r2SCAN+rVV10 run on AsSeZr (C2/m) finished: density = 6.70 g/cc, energy relative to the most stable decomposition products = 68 meV/atom, cohesive energy Ec = 5.15 eV/atom, total DOS at the Fermi energy = 0.04 per eV per atom
r2SCAN+rVV10 run on Cs2Bi4Se7 (cesium bismuth selenide) (P21/m) finished: density = 6.39 g/cc, energy relative to the most stable decomposition products = -4 meV/atom, cohesive energy Ec = 3.12 eV/atom